Calculations on Si: silicon with 4 C added, structure 6753c7 with PBEsol yield an energy from the start of -3.35 eV. Calculations on HfO2: polar orthorhombic HfO2 with 1 La and 2 O added, and 1 Hf removed, in charge state −1, structure c88095 with r2SCAN meta-GGA yield an energy from the start of -0.46 eV.